| compound | system | theory | Hf-O bond distance (bond to the leaving group) [angstrom] |
|---|---|---|---|
| third intermediate along the aqueous H3PO4 etching pathway of HfO2, modeled as Hf-O bond cleavage in the Hf(OH)3-OHf(OH)3 cluster | 2 further explicit waters, etchant at 1 mol/L, a path on which the metal first binds the new group; at this point: with the bond whole and a new group other than water on the metal | B3LYP-D4/C-PCM | 2.217 |